a-O0.6667Ti0.3333, Ti-site Ce, average over sites by HSE (remark: this method missed its lab check; a learned potential made the glass) => unrelaxed charge transition level from E_VBM, +1 → 0 in the +1 geometry 2.45 eV, unrelaxed charge transition level, energy below E_CBM, +1 → 0 in the +1 geometry 1.80 eV, unrelaxed charge transition level from E_VBM, 0 → -1 in the 0 geometry 4.07 eV, unrelaxed charge transition level, energy below E_CBM, 0 → -1 in the 0 geometry 0.17 eV, unrelaxed charge transition level from E_VBM, -1 → 0 in the -1 geometry 1.96 eV, unrelaxed charge transition level, energy below E_CBM, -1 → 0 in the -1 geometry 2.28 eV